Computed values

Q: What does DFT (PBE) give for the (0 0 1) facet of orthorhombic nickel germanide (space group #62) (5.7 Å thick)?
A: The work function is 4.0 eV.

Q: What does RPBE give for a (11-20)-oriented film of Al3Ag (around 10 angstroms thick, outermost silver swapped out for zinc)?
A: The work function is 3.8 eV.

Task: estimate the r2SCAN meta-GGA result for the (1 0 0) facet of CuYAsP (space group #129) (5.7 Å thick).
Answer: work function 4.4 eV

Task: estimate the r2SCAN meta-GGA result for the (1 0 0) facet of Mo2W5 (space group #69) (7.9 Å thick).
Answer: work function 4.2 eV

Q: What does DFT (PBE) give for the (11-20) surface of Mn2SbBi (space group P-6m2) (6.3 Å film)?
A: The work function is 4.2 eV.

Q: What does optB88-vdW give for the (10-10) surface of MoAl5 (space group P6322) (12.7 Å film)?
A: The work function is 4.0 eV.

Task: estimate the r2SCAN meta-GGA result for a freestanding sheet of ordered CuS0.5Te0.5 (space group #99) (1 monolayer) (remark: doubtful).
Answer: work function 6.3 eV

Q: What does DFT (PBE) give for the (11-20) facet of AlTaTiC (space group #164) (7.7 Å thick)?
A: The work function is 3.5 eV.

Task: estimate the DFT (PBE) result for the (1 0 0) facet of VZrSi (space group #129) (5.5 Å thick).
Answer: work function 3.9 eV

Q: What does DFT (PBE) give for the (110) surface of ZrGeSi (space group F222) (4.4 Å film)?
A: The work function is 3.8 eV.

Task: estimate the DFT (PBEsol) result for the (0001) facet of iron(III) oxide (space group #167) (8.8 Å thick).
Answer: work function 3.8 eV
Experimentally, Fe2O3 (α, R-3c) has a work function of 4.5 eV (single crystal, (0001) face, ion-bombarded surface).

Task: estimate the DFT (PBE) result for the (11-20) facet of layered lithium niobite (4.4 Å thick).
Answer: work function 3.0 eV